Calculated properties

Formula & Symmetry & System & Theory & E$_A$ − E$_{VBM}$ of the defect (DD-RSH-CAM) [eV] & Distance of the deepest charge transition level from the closer band edge, calculated with DD-RSH-CAM [eV] \\
\hline
Zn$_2$Cd$_2$TeSe$_3$ & C2, #5 & Cd-site Ag & the study of a defect in DD-RSH-CAM (with r2SCAN+rVV10's lattice and size correction) & 0.57 & 0.57 \\